Calculated properties

DFT-PBE predicts that Al3Cu3Ta4Si2 (Amm2) has a volume of 14.3 Å³/atom.
r2SCAN+U predicts that CrAlF6 (R-3) has a volume of 11.2 Å³/atom.
DFT-PBE gives Ru5VHoGe2 (P4/mmm) a volume of 15.8 Å³/atom.
DFT (r2SCAN) gives In2AgPd3Zr2 (R3m) a volume of 18.2 Å³/atom.